We ran r2SCAN+rVV10 on rescaled rev-vdW-DF2 geometries on a single Al antisite atom on the Ni sublattice, 1.4 Å beneath the Al-terminated (100) surface of NiAl (remark: the same calculation in rev-vdW-DF2 missed its lab check on pure metals) and found that its segregation energy E_seg with respect to the same type of site at a depth of 4.3 Å (negative if this site is favoured) is -0.01 eV.
When the surface reaction CH2CCHC_ads → CHCCHC_ads + H_ads on single-crystal Ru(10-11) is calculated with optB88-vdW//rev-vdW-DF2 (remark: not checked against measurements), the ΔEr (each adsorbed species calculated separately) is -0.27 eV.
We ran LAK on r2SCAN geometries on an O atom (neighbours Ga at 1.82 Å (which has 4 O), Ga at 1.89 Å (4 O), In at 2.24 Å (6 O); 1.53 Å from the defect) at an O vacancy (charge +2; the missing O was bonded to 2 Ga and 1 Zn; nearest metals Ga at 1.9 Å, Ga at 2.0 Å, Zn at 2.7 Å, Zn at 2.8 Å and Zn at 3.2 Å) in amorphous InGaZnO4 generated with a cooling rate of 3 K/ps (remark: such values missed their lab check; a learned potential made the glass) and found that its ¹⁷O quadrupolar coupling constant C_Q is 3.35 MHz and its quadrupolar asymmetry parameter ηQ is 0.38.
When the surface reaction CH2CNHC_ads → CH2CNC_ads + H_ads on single-crystal Rh(111) is calculated with harmonic transition-state theory on r2SCAN+rVV10//rev-vdW-DF2 (remark: the same calculation in rev-vdW-DF2 missed its lab check on barriers; the slab's lower magnetic state isn't used), the log₁₀ of the forward rate constant kf (s⁻¹) at 200 °C is 0.4, the log₁₀ of the forward rate constant kf (s⁻¹) at 300 °C is 2.7, the log₁₀ of the forward rate constant kf (s⁻¹) at 400 °C is 4.2 and the log10 of the backward rate constant in site⁻¹ s⁻¹ at 300 °C and unit coverages is 0.6.
When an O vacancy near the interface of amorphous Al2O3 on amorphous InGaZnO4 (0.7 Å into the amorphous InGaZnO4 from interface 2, at a site bonded to 1 Al + 1 Ga + 1 In) is calculated with HISS (remark: one site in one model; not converged with the cell's size; a lower structure may be missing; the same calculation in HSE06 missed its lab check), the effective electron correlation energy, U_eff, of the defect in charge state +1 is -2.46 eV.
When the gas-phase dissociative electron attachment e⁻ + BCl(OH)2 → BCl(OH)⁻ (as loosely held pieces) + OH is calculated with r2SCAN-D4//ωB97X-D3(BJ) (remark: not checked against measurements), the thermodynamic threshold (T = 0 K) is 4.31 eV.
When the gas-phase dissociative electron attachment e⁻ + SbH2(NEtMe) → SbH(NEtMe) + H⁻ is calculated with ωB97M-V//ωB97X-D3(BJ) (remark: not checked against measurements), the thermodynamic threshold (T = 0 K) is 1.87 eV.
We ran r2SCAN-D4//rev-vdW-DF2 on solid Co(C8H5F3NO)3 (C8H5F3NO has SMILES [O-]C(=Cc1ccccn1)C(F)(F)F) (molecular solid, P21/c, 4 f.u. per primitive cell) (remark: the same calculation in rev-vdW-DF2 missed its lab check on differences between like compounds) and found that its magnitude of the static lattice energy (vibrations neglected) is 159.8 kJ/mol, its sublimation enthalpy at 298 K, estimated as the static lattice energy magnitude minus 2RT is 154.8 kJ/mol and its DFT-D4 dispersion term in the electronic sublimation energy is 96.0 kJ/mol.
When NbCl4 (space group C2/m) is calculated with RPBE//rev-vdW-DF2 (remark: not checked against measurements), the ΔHf(298 K) from Nb(s) and Cl2(g, 1 bar), harmonic approximation is -1.196 eV atom⁻¹.
When the gas-phase dissociation CHFClBr → CHClBr + F is calculated with ωB97M-V//ωB97X-D3(BJ) (remark: not checked against measurements), the BDE(0 K) is 4.64 eV.
We ran ωB97X-D3(BJ) on gaseous HCO⁺ (singlet, cation of: formyl radical) and found that its ZPE is 0.452 eV.
When the etch step Cl2(g) → 2 Cl (each on 3 Re) (Cl2 breaking its Cl-Cl bond) on clean (0001) surface of rhenium (simulation cell with a 1.05 nm² cross-section parallel to the surface) is calculated with RPBE//r2SCAN+rVV10 (remark: not checked against measurements), the product energy with respect to the separated reactants is -4.00 eV.
When the etch step (*N)SnF3 + HF(g) + H2O(g) → *NH + H2O(g) + SnF4(g) (HF breaking the last Sn-N back bond, with H2O as the proton's relay; once the site has reacted with 2 HF; Sn in place of the reacting Si atom; the site also has a dative bond to *NH; the site also has a dative bond to *NH2) on β-Si3N4(0001) with surface group densities of 6.0 nm⁻² for NH2 and 6.0 nm⁻² for NH (computational cell spanning 1.50 nm² in the surface plane) is calculated with r2SCAN+rVV10, the E_HOMO (slab, before reaction, vs. vacuum) is -5.31 eV, the slab LUMO energy vs. vacuum before the reaction step is -1.22 eV, the highest occupied orbital energy ε_HOMO of the slab relative to E_vac (post-step, any volatile product removed) is -4.52 eV and the E_LUMO − E_vac of the slab (after the step, any gaseous product desorbed) is -0.64 eV.
We ran ωB97M-V//r2SCAN+rVV10 on the reaction Hf* + Cl* + HNMe2(g) → Hf(NMe2)* + HCl(g) at a top Hf atom (originally bonded to 4 O and 3 Cl) on chlorinated (-111) facet of m-HfO2 carrying 9.2 Cl per square nanometre (simulation cell with a 1.31 nm² cross-section parallel to the surface) (remark: not checked against measurements; includes the strain of a crowded layer; may include a rearrangement of the surface) and found that its ΔE_rxn for the ligand-uptake step is 0.57 eV.
When the second intermediate in the aqueous cleavage of the Nb-O bond of NbO(OH)2-ONbO(OH)2 (a cluster model of Nb2O5) by H3PO4 (3 further explicit waters, etchant at 1 mol/L, a path on which the metal first binds the new group; at this point: with the bond whole and a new group other than water on the metal) is calculated with ωB97M-V/SMD//B3LYP-D4, the Nb-O Wiberg bond order (bond to the leaving group) is 0.73, the central Nb atomic charge (IAO) is 1.81 e and the IAO charge on the leaving O is -0.78 e.
We ran LC-ωPBE-D3(BJ)/SMD//B3LYP-D4 on the Si–H hydrolysis step for Si(SiH3)3-H in water, facilitated by NH3 (silicon cluster model) (plus 3 explicit H2O, etchant conc. 1 M, proceeding associatively) (remark: this method missed its lab check) and found that its Gibbs free energy of activation ΔG‡ at 25 °C for the greatest climb from the reactants or any previously reached minimum is 105.1 kJ/mol and its lg(k/s⁻¹) per bond from Eyring theory at 25 °C and c(etchant) = 1 mol/L is -5.6.
We ran r2SCAN on a Ga atom (with a share of the trapped electrons; neighbours O at 1.83, 1.85 and 1.87 Å; nearest metal Ga at 2.56 Å; 1.56 Å from the defect) at an O vacancy (charge 0; the missing O was bonded to 1 In and 2 Ga; nearest metals Ga at 1.5 Å, Ga at 1.6 Å, In at 2.3 Å, Zn at 3.1 Å and Ga at 3.4 Å) in a-In–Ga–Zn–O with cation ratio In:Ga:Zn = 1:1:2 (remark: not checked against measurements; a learned potential made the glass; with the core hole its sign may differ) and found that its Ga 1s BE shift (initial state only) vs. mean Ga BE of the defect-free film is 0.05 eV and its initial-state gallium 1s core-electron binding energy minus that of the same atom without the defect is 0.29 eV.
We ran rev-vdW-DF2 on cyclo-C(CHCH3)CCHCHCH adsorbed on the Ni/Si-terminated NiSi(111) surface (remark: this method missed its lab check) and found that its formation energy referenced to gas-phase CH4 and H2 is 6.25 eV.
We ran PBE0-D3(BJ)//ωB97X-D3(BJ) on the gas-phase dissociative electron attachment e⁻ + GeEt3Cl → GeEt2Cl + C2H5⁻ (remark: not checked against measurements) and found that its thermodynamic threshold (T = 0 K) is 3.51 eV.
We ran PBEsol on HSE06 geometries on Fe on Ti's site in anatase TiO2 (space group I41/amd) (charge 0, spin 2, about D2d symmetry, nucleus: Ti with 6 O at 1.88 to 2.01 Å, 3.04 Å from the atom with the most spin, mean of 4 alike) (remark: not checked against measurements) and found that its quadrupole coupling constant eQV_zz/h for titanium-47 is 3.90 MHz.
We ran transition-state theory on ωB97M-V on the gas-phase reaction Ni(dmap)2 + NH3 → Ni(NH2)(dmap) + Hdmap (dmap: 1-dimethylamino-2-propoxo) (remark: not checked against measurements; the saddle lies below the separated products; unsure, as CCSD(T) disagrees; a ground state's spin is unsure; spin-contaminated; the products need a change of spin; the barrier from the reactants' complex may be much higher) and found that its log10 of the pseudo-first-order rate coefficient (s⁻¹) at 200 °C under 100 Pa of the co-reactant is -5.4, its log10 of the pseudo-first-order rate coefficient (s⁻¹) at 300 °C under 100 Pa of the co-reactant is -4.0 and its log10 of the pseudo-first-order rate coefficient (s⁻¹) at 400 °C under 100 Pa of the co-reactant is -3.0.
We ran r2SCAN on the antipolar Pbca phase of Hf0.5Zr0.5O2 with Y and Ta substituted on 6.25% and 6.25% of the cation sites, respectively (zero pressure, one Hf14Zr14Y2Ta2O64 SQS) (remark: not checked against measurements) and found that its shortest axis of the pseudocubic unit cell is 5.036 angstrom, its intermediate pseudocubic lattice parameter is 5.091 angstrom and its maximum pseudocubic lattice parameter is 5.252 angstrom.
We ran r2SCAN on a Ga atom (bonded to 4 O at 1.83 to 1.91 Å) in amorphous-phase Ga2O3 (pristine, quenched model 2) (remark: such values missed their lab check; a learned potential made the glass) and found that its nuclear quadrupole coupling constant C_Q of ⁷¹Ga is 16.1 MHz and its quadrupolar asymmetry parameter ηQ is 0.43.
We ran ωB97M-V//r2SCAN+rVV10 on the reaction O-AlCl2* + H2O → O-AlCl(OH)* + HCl (co-reactant's ligand exchange; following O-H* + AlCl3 → O-AlCl2* + HCl; the grafted Al is bonded to one O and one OH of the surface) on α-cristobalite SiO2(101) with 4.9 single Si-OH groups per nm² (cell cross-section 1.63 nm² parallel to the surface) (remark: r2SCAN+rVV10 missed its lab check on barriers; a higher saddle may lie on the way) and found that its activation energy from the adsorbed state is 1.10 eV, its TS energy vs. separated reactants is 0.21 eV, its reverse barrier from the adsorbed products is 0.34 eV and its energetic span of the reaction path, desorption included (largest rise from any state to a later one) is 1.11 eV.
We ran HSE06 ΔSCF on r2SCAN+rVV10 geometries on a C atom (bonded to 3 H and C; the lower in binding energy of 2 such; one of 2 alike) of gaseous 2,4-dimethyl-1,3-pentadiene (Hdmpd) (isolated-molecule calculation) and found that its C 1s BE (vs. E_vac, one-point calibration to experiment) is 290.46 eV and its C 1s chemical shift referenced to the carbon atom bonded to 4 H in the free CH4 molecule is -0.38 eV.
We ran HSE06 on a vacancy of Te beside a vacancy of Te in the same plane in free-standing monolayer 2H-MoTe2 (remark: the spin is unsure; such sites, shapes and spins missed their lab check) and found that its net spin polarization N_↑ − N_↓ in the -2 charge state is 4 μB.
When CoSi2(110) slab with Co/Si termination and a CH2CHCH2 adsorbate layer (1.21 nm² of surface per periodic cell) is calculated with rev-vdW-DF2 (remark: not checked against measurements), the ΔEf per adsorbate at 0.8 nm^-2 vs. CH4(g) and H2(g), mean is 2.15 eV, the ΔEf per adsorbate at 1.6 nm^-2 vs. CH4(g) and H2(g), mean is 2.15 eV, the ΔEf per adsorbate at 2.5 nm^-2 vs. CH4(g) and H2(g), mean is 2.22 eV, the ΔEf per adsorbate at 3.3 nm^-2 vs. CH4(g) and H2(g), mean is 2.24 eV, the ΔEf per adsorbate at 4.9 nm^-2 vs. CH4(g) and H2(g), mean is 2.58 eV and the ΔEf per adsorbate at 6.6 nm^-2 vs. CH4(g) and H2(g), mean is 3.02 eV.
We ran PBEsol on YVB4 (space group Pbam) (r2SCAN-relaxed structure, c < a < b) and found that its (ρ₀λ)_a, constant mean free path is 64.7 ×10⁻¹⁶ Ω m², its b-axis ρ₀λ figure of merit in the constant-mean-free-path approximation is 38.4 ×10⁻¹⁶ Ω m², its ρλ along the c axis at constant λ is 32.3 ×10⁻¹⁶ Ω m² and its ρλ (constant λ, from direction-averaged σ) is 41.4 ×10⁻¹⁶ Ω m².
We ran RPBE on the Σ17(530)[001] symmetric tilt grain boundary of fcc silver (remark: the same calculation in r2SCAN missed its lab check) and found that its GBE (grain boundary energy) is 0.424 J m⁻².
When an extra potassium atom in fluorosilicate glass (SiOF) with F content of 7% (total charge +1, sample mean over the set of cells) is calculated with r2SCAN (remark: the glass is a bond-switching model), the Q_Bader(K) at the initial minimum of the migration path is 0.93 e, the total spin moment at the initial state (IS) of the hop is 0 μB, the d_min(K–X), X = any atom, migration initial state is 2.69 angstrom and the strain energy of the amorphous host at the initial state of the hop is 0.23 eV.
When SiBr2N(CH3)2 adsorbed on Si-terminated tetragonal MoSi2(112) is calculated with r2SCAN+rVV10//rev-vdW-DF2 (remark: the same calculation in rev-vdW-DF2 missed its lab check), the ΔEf (references: CH4(g), NH3(g), SiH4(g), HBr(g), H2(g)) is -1.91 eV.
When Ta2Se8I (space group I422) (at the r2SCAN equilibrium geometry) is calculated with LAK + Boltzmann transport with a constant relaxation time (remark: the same calculation in r2SCAN missed its lab check on Hall coefficients for a constant mean free path; without dispersion, so weakly bound layers or chains may lie too far apart; the mean Hall coefficient's sign depends on the scattering that is assumed; may not be converged; so anisotropic that a polycrystal's value can lie far from the mean; numerically unsure, as it hardly conducts in one direction), the weak-field ordinary Hall coefficient at 295 K with the magnetic field along the a axis is 16.1 ×10⁻¹⁰ m³/C, the ordinary part of the weak-field Hall coefficient at 295 K for H//c (RH < 0 if electron-like) is -164 ×10⁻¹⁰ m³/C and the direction-averaged initial slope dρ_H/dB of the ordinary Hall resistivity at 295 K (negative if electron-like) is -44.1 ×10⁻¹⁰ m³/C.